Within r²SCAN+rVV10, an N atom (in a molecule with no bond to the surface; bonded to 2 C and Si; accepting an H bond from O) of intact adsorbed trimethyl(pyrrolidino)silane on hydroxylated α-cristobalite SiO2(101) (single silanols, 4.9 OH/nm²) (adsorption density 0.61 nm⁻²) is found to have a bond distance R(N–C) of 1.49 angstrom, a bond distance R(N–Si) of 1.77 angstrom, a H···A contact length of the accepted hydrogen bond (D = O) of 1.52 angstrom and a vertical distance above the highest heavy atom of the adsorbate-free surface of 2.0 angstrom.